Computed values

Compound & Case & Functional & Remark & Dissociation energy at 0 K [eV] \\
\hline
loss of Cl⁻ from gaseous LuCl$_3$⁻ to give LuCl$_2$ & - & ωB97M-V//ωB97X-D3(BJ) & not checked against measurements & 3.10 \\
Br loss from YBr$_2$(NH$_2$)⁺ to give YBr(NH$_2$)⁺ in the gas phase & - & ωB97M-V//ωB97X-D3(BJ) & not checked against measurements & 1.61 \\
the gas-phase dissociation AlClI⁻ → AlI + Cl⁻ & - & ωB97M-V//ωB97X-D3(BJ) & not checked against measurements & 1.97 \\
the gas-phase dissociation SiH(OEt)2⁺ → Si(OEt)2 + H⁺ & - & ωB97M-V//ωB97X-D3(BJ) & not checked against measurements & 8.96 \\
gas-phase dissociation Ge(OH)(dmamp)⁺ → Ge(dmamp)⁺ + OH & dmamp: 1-dimethylamino-2-methyl-2-propoxo & ωB97M-V//ωB97X-D3(BJ) & not checked against measurements & 2.01 \\
gas-phase dissociation SiF3(StBu)⁻ (in loosely held pieces) → SiF3⁻ + StBu & - & ωB97M-V//ωB97X-D3(BJ) & not checked against measurements & 2.51 \\
SH⁻ + AlH$_2$ fragmentation channel of gas-phase AlH$_2$(SH)⁻ & - & ωB97M-V//ωB97X-D3(BJ) & not checked against measurements & 2.24 \\
the gas-phase dissociation PtBr(CO)⁻ → PtBr⁻ + CO & - & ωB97M-V//ωB97X-D3(BJ) & not checked against measurements; includes a large, rough spin-orbit shift; unsure, as CCSD(T) disagrees & 3.68 \\
the gas-phase dissociation TiEtCl3⁺ → TiEtCl2 + Cl⁺ & - & ωB97M-V//ωB97X-D3(BJ) & not checked against measurements & 7.74 \\
loss of Br⁻ from gaseous WClBr$_3$⁻ to give WClBr$_2$ & - & ωB97M-V//ωB97X-D3(BJ) & not checked against measurements & 2.33 \\
Cl loss from MgClI⁺ to give MgI⁺ in the gas phase & - & ωB97M-V//ωB97X-D3(BJ) & not checked against measurements & 2.50 \\
gas-phase dissociation SiH2MeCl⁻ → SiH2Me + Cl⁻ & - & ωB97M-V//ωB97X-D3(BJ) & not checked against measurements; the ion is at best metastable & 0.70 \\
gas-phase reaction RuOI$_2$⁻ → RuOI⁻ + I & - & ωB97M-V//ωB97X-D3(BJ) & not checked against measurements; unsure, as CCSD(T) disagrees & 2.90 \\
O loss from CoOF$_2$⁺ to give CoF$_2$⁺ in the gas phase & - & ωB97M-V//ωB97X-D3(BJ) & not checked against measurements; unsure, as CCSD(T) disagrees; spin-contaminated; lacks the spin-orbit correction & 0.93 \\
loss of Br⁻ from gaseous IrO$_2$Br⁻ to give IrO$_2$ & - & ωB97M-V//ωB97X-D3(BJ) & not checked against measurements & 2.30 \\
the gas-phase dissociation Ti(MeCp)F3⁺ → TiF3⁺ + MeCp & - & ωB97M-V//ωB97X-D3(BJ) & not checked against measurements & 3.46 \\
gas-phase dissociation GaCl(NEtMe)⁻ → Ga(NEtMe) + Cl⁻ & - & ωB97M-V//ωB97X-D3(BJ) & not checked against measurements & 1.24 \\
the gas-phase dissociation Si3H8⁺ → Si2H5⁺ + SiH3 & - & ωB97M-V//ωB97X-D3(BJ) & not checked against measurements & 1.61 \\
the gas-phase dissociation La(tBu)Cl2⁺ (rearranged) → LaCl2⁺ + tBu & - & ωB97M-V//ωB97X-D3(BJ) & not checked against measurements & 1.50 \\
gas-phase dissociation TiMeCl⁺ → TiMe + Cl⁺ & - & ωB97M-V//ωB97X-D3(BJ) & not checked against measurements & 10.61 \\
the gas-phase dissociation CoCl(CO)3⁻ → Co(CO)3 + Cl⁻ & - & ωB97M-V//ωB97X-D3(BJ) & not checked against measurements & 1.72 \\
gas-phase reaction InHFCl⁻ → InHF⁻ + Cl & - & ωB97M-V//ωB97X-D3(BJ) & not checked against measurements & 3.55 \\
F⁺ elimination from InFI$_2$⁺ in vacuum to yield InI$_2$ & - & ωB97M-V//ωB97X-D3(BJ) & not checked against measurements & 12.12 \\
gas-phase dissociation Ta(NtBu)Cl⁻ → Ta(NtBu) + Cl⁻ & - & ωB97M-V//ωB97X-D3(BJ) & not checked against measurements & 2.71 \\